Simulation summary

La2AlIn3Te6 (Cm)
functional: LDA
average volume per atom: 32 Å3/atom

CdSrCs₂Cl₆ (Fm3̄m, no. 225)
functional: mBEEF
average volume per atom: 34 Å3/atom

AgHfZn4 (P6/mmm), on the lattice of MgHfZn4
functional: r2SCAN
resistivity ρ at 300 K: 21 μΩ-cm

PtV₄ (C2/m, no. 12)
functional: HSE06
computed bandgap: 0.0 eV

SnNiIn (P4₂/mmc, no. 131)
functional: PBEsol
bulk modulus B: 86 GPa

CoRhFeSi (F4̄3m, no. 216), +2% uniaxial deformation along [001]
functional: HSE06
average volume per atom: 12 Å3/atom

Ca₂SSe (P4̄m2, no. 115)
functional: HSE06
computed bandgap: 4.0 eV

Mo₂CrK₃O₆ (C2/m, no. 12)
functional: LDA
remark: not the ground state
DOS within ~0.4 eV of E_F: 0.260 states/eV per atom
spin polarization ratio near the Fermi energy: 10.31 %
largest local spin magnetic moment μ_spin: 2.572 μ_B

zinc-blende CdSe (F-43m), -0.8% uniaxial strain along [111]
functional: r2SCAN
strain energy: 0.401 meV per atom
uniaxial stress (tension positive): -0.466 GPa

TaRhNi2 (I-4m2)
functional: MACE-MPA-0 (machine-learned potential)
remark: without LO-TO splitting
highest optical phonon frequency at Γ: 209 cm^-1

GaSbO4 (P21/c)
functional: B1WC
computed smallest valence-to-conduction band gap at the same k-point: 2.771 eV

In2Ga2NAs3 (Cm)
functional: PBE0
average volume per atom: 22 Å3/atom